Calculated properties

OFR2 gives CsKNaUCl6 (space group F-43m) a volume of 30.8 Å³ per atom. DFT (PBEsol) gives NaRaIrH6 (space group F-43m) a ΔE_f of -0.52 eV atom⁻¹. HSE03 predicts that a neutral Sn vacancy defect (Vac_Sn) (site 7 of 7) in Sn7Ge4Si (space group P3m1) (36-atom host supercell) has a density of states N(E) averaged over approximately E_F ± 0.4 eV of 0.228 states/eV per atom. PET-MAD-S 1.6 (machine-learned potential) predicts that a neutral Ge vacancy (next to 4 Ge, 5 Pd and 1 Zr) in ZrPd3Ge3Si (space group Pm) (32-atom cell, from the pure elements) (remark: doubtful: it relaxed to a cell whose proportions differ from the given one's by over 8%) has an energy of formation of 0.39 eV.